Relaxed structures from a DFT study of S on O's site in SnO2 (P42/mnm)

They can include metastable forms and reference structures, such as a clean host or a free molecule. Learned potentials proposed many of the starting structures, and made any amorphous part.

A periodic cell (O79SSn40), relaxed in HSE06:
120
Lattice="9.5091 -4.7546 -6.3757 -4.7546 -9.5091 6.3757 -9.5091 4.7546 -6.3757" pbc="T T T"
O 0.798 -1.05 -11.133
O 1.501 -3.302 -9.552
O -1.497 -1.468 -9.565
Sn -0.002 -0.011 -9.565
O -3.323 1.46 -9.562
O -3.821 -5.66 -7.982
O -0.905 -3.815 -7.983
O 3.844 -3.815 -7.968
Sn -2.383 -2.376 -7.966
Sn 2.402 -2.351 -7.973
O -3.845 -0.926 -7.968
O 0.916 -0.929 -7.969
O -5.679 0.93 -7.968
S -3.075 -8.402 -6.376
O 3.286 -6.2 -6.376
O -1.422 -6.12 -6.376
Sn -4.75 -4.763 -6.376
Sn 4.744 -4.764 -6.376
Sn 0.038 -4.711 -6.376
O -3.295 -3.305 -6.376
O 1.484 -3.277 -6.376
O 6.21 -3.322 -6.376
O -6.201 -1.455 -6.376
O -1.461 -1.459 -6.376
Sn -4.761 0.004 -6.376
Sn -0.014 -0.011 -6.376
O -3.296 1.435 -6.376
O -8.045 1.452 -6.376
O -5.755 -8.651 -4.763
O 3.822 -8.596 -4.779
Sn 7.058 -7.198 -4.75
Sn -7.145 -7.145 -4.784
Sn 2.375 -7.13 -4.777
O -3.821 -5.66 -4.769
O 0.924 -5.669 -4.771
O 5.646 -5.7 -4.777
O -5.686 -3.846 -4.794
O -0.905 -3.815 -4.77
O 3.844 -3.815 -4.784
Sn -7.121 -2.369 -4.787
Sn -2.383 -2.376 -4.786
Sn 2.402 -2.351 -4.779
O -8.571 -0.904 -4.79
O -3.845 -0.926 -4.784
O 0.916 -0.929 -4.783
O -5.679 0.93 -4.784
Sn -7.134 2.386 -4.787
O -0.776 -8.485 -4.731
Sn -2.266 -7.005 -4.689
O -10.938 -1.395 -3.271
O -1.462 -10.927 -3.204
Sn 0.035 -9.507 -3.182
Sn 4.721 -9.527 -3.186
O -3.277 -8.052 -3.173
O 1.496 -8.061 -3.167
O 6.179 -8.084 -3.159
O -6.22 -6.233 -3.194
O 3.299 -6.203 -3.187
Sn -9.474 -4.753 -3.194
Sn -4.788 -4.772 -3.19
Sn 4.746 -4.753 -3.185
Sn 0.04 -4.712 -3.176
O -8.013 -3.307 -3.209
O -3.33 -3.33 -3.217
O 1.501 -3.302 -3.2
O -1.497 -1.467 -3.187
O -6.21 -1.448 -3.19
Sn -9.47 0.042 -3.201
Sn -4.763 0.002 -3.191
Sn -0.002 -0.011 -3.187
O -3.322 1.459 -3.19
O -1.429 -6.15 -3.105
Sn -11.775 -2.25 -1.687
Sn 2.364 -11.9 -1.593
O 0.926 -10.436 -1.583
O -5.683 -8.599 -1.599
O -0.907 -8.577 -1.593
O 3.823 -8.601 -1.583
Sn -7.147 -7.148 -1.594
Sn -2.393 -7.148 -1.574
Sn 2.388 -7.123 -1.589
O -8.582 -5.684 -1.586
O -3.853 -5.694 -1.598
O 0.939 -5.658 -1.586
O -5.688 -3.841 -1.597
O -0.921 -3.819 -1.589
O -10.285 -3.73 -1.645
Sn -7.134 -2.375 -1.6
Sn -2.451 -2.443 -1.626
Sn 2.375 -2.368 -1.589
O 0.798 -1.05 -1.619
O -8.585 -0.914 -1.605
O -3.863 -0.945 -1.599
O 3.319 -10.999 0
O -1.446 -10.94 0
Sn 0.008 -9.487 0
O -3.31 -8.074 0
O 1.459 -8.04 0
O -10.946 -6.204 0
O -6.22 -6.236 0
O -1.466 -6.21 0
Sn -4.785 -4.785 0
Sn -0.005 -4.753 0
Sn -9.505 -4.719 0
O -3.34 -3.353 0
O -8.022 -3.301 0
O -1.611 -1.551 0
Sn -0.245 -0.178 0
O 0.926 -10.436 1.582
O -5.683 -8.599 1.598
O -0.907 -8.577 1.592
Sn -7.147 -7.148 1.594
Sn -2.393 -7.148 1.573
O -8.582 -5.684 1.585
O -3.853 -5.694 1.597
O -0.921 -3.819 1.589
O -1.462 -10.927 3.203
O -3.277 -8.052 3.172
O -6.22 -6.233 3.193
O -5.755 -8.651 4.763

A periodic cell (O79SSn40), relaxed in DD-r2SCAN (24.3% exact exchange):
120
Lattice="9.4416 -4.7208 -6.343 -4.7208 -9.4416 6.343 -9.4416 4.7208 -6.343" pbc="T T T"
O 0.795 -1.047 -11.075
O 1.495 -3.277 -9.502
O -1.48 -1.454 -9.515
Sn 0.002 -0.009 -9.516
O -3.297 1.451 -9.512
O -3.781 -5.614 -7.944
O -0.896 -3.785 -7.941
O 3.82 -3.783 -7.926
Sn -2.362 -2.358 -7.925
Sn 2.391 -2.33 -7.932
O -3.811 -0.919 -7.926
O 0.915 -0.922 -7.928
O -5.635 0.929 -7.926
S -3.079 -8.312 -6.343
O 3.268 -6.152 -6.343
O -1.402 -6.074 -6.343
Sn -4.708 -4.73 -6.343
Sn 0.045 -4.673 -6.343
Sn 4.715 -4.728 -6.343
O -3.269 -3.281 -6.343
O 1.478 -3.252 -6.343
O 6.167 -3.297 -6.343
O -6.149 -1.441 -6.343
O -1.444 -1.445 -6.343
Sn -4.722 0.006 -6.343
Sn -0.01 -0.009 -6.343
O -7.983 1.441 -6.343
O -3.271 1.426 -6.343
O 3.797 -8.531 -4.754
Sn -7.089 -7.094 -4.759
Sn 2.362 -7.077 -4.752
O 5.611 -5.659 -4.752
O -5.643 -3.816 -4.77
O 3.82 -3.783 -4.759
Sn -7.065 -2.35 -4.763
Sn -2.362 -2.358 -4.761
Sn 2.391 -2.33 -4.754
O -8.501 -0.897 -4.765
O -3.811 -0.919 -4.759
O 0.915 -0.922 -4.758
O -5.635 0.929 -4.76
Sn -7.079 2.372 -4.762
O -5.718 -8.593 -4.738
O -0.768 -8.419 -4.706
Sn 7.011 -7.145 -4.725
Sn -2.239 -6.951 -4.662
O -3.781 -5.614 -4.741
O 0.923 -5.628 -4.746
O -0.896 -3.785 -4.744
O -10.851 -1.38 -3.258
O -1.446 -10.844 -3.188
Sn 4.692 -9.457 -3.169
Sn 0.04 -9.437 -3.165
O -3.25 -7.995 -3.157
O 1.489 -8.004 -3.15
O -6.169 -6.186 -3.177
O 3.282 -6.155 -3.17
Sn -9.402 -4.717 -3.178
Sn -4.75 -4.736 -3.173
Sn 0.045 -4.676 -3.158
Sn 4.717 -4.717 -3.169
O -7.953 -3.283 -3.192
O -3.304 -3.304 -3.2
O 1.495 -3.277 -3.183
O -1.48 -1.454 -3.171
O -6.16 -1.434 -3.173
Sn -9.396 0.045 -3.185
Sn -4.725 0.004 -3.174
Sn 0.002 -0.009 -3.169
O -3.297 1.45 -3.174
O 6.137 -8.025 -3.143
O -1.41 -6.101 -3.084
Sn -11.681 -2.23 -1.68
Sn 2.352 -11.815 -1.584
O 0.926 -10.362 -1.574
O -5.64 -8.533 -1.59
O -0.898 -8.512 -1.584
O 3.799 -8.537 -1.573
Sn -7.092 -7.095 -1.586
Sn -2.371 -7.095 -1.565
Sn 2.377 -7.071 -1.58
O -3.82 -5.654 -1.589
O -8.516 -5.642 -1.577
O 0.94 -5.617 -1.577
O -5.645 -3.81 -1.589
O -0.911 -3.787 -1.58
O -10.209 -3.698 -1.637
Sn -7.079 -2.356 -1.591
Sn -2.431 -2.424 -1.618
Sn 2.363 -2.349 -1.58
O 0.795 -1.047 -1.61
O -8.518 -0.908 -1.596
O -3.83 -0.939 -1.591
O -1.429 -10.857 0
O 3.304 -10.919 0
Sn 0.014 -9.418 0
O -3.284 -8.017 0
O 1.451 -7.982 0
O -6.17 -6.188 0
O -1.449 -6.162 0
O -10.866 -6.15 0
Sn -9.435 -4.682 0
Sn -4.748 -4.75 0
Sn 0.001 -4.718 0
O -7.962 -3.277 0
O -3.315 -3.33 0
O -1.599 -1.54 0
Sn -0.239 -0.182 0
O 0.926 -10.362 1.574
O -5.64 -8.533 1.591
O -0.898 -8.512 1.585
Sn -7.092 -7.095 1.586
Sn -2.371 -7.095 1.565
O -3.82 -5.654 1.59
O -8.516 -5.642 1.577
O -0.911 -3.787 1.581
O -1.446 -10.844 3.188
O -3.25 -7.995 3.158
O -6.169 -6.186 3.178
O -5.718 -8.593 4.738
